First-principles data

formula; theory; energy referenced to the starting point [eV]
HfO2: the (−111) surface of monoclinic HfO2 with 1 O and 4 H added, structure 75f296; PBEsol; -1.96
Si: silicon with 1 As and 1 B added, and 1 Si removed, in charge state −1, structure e645d1; PBEsol; -0.85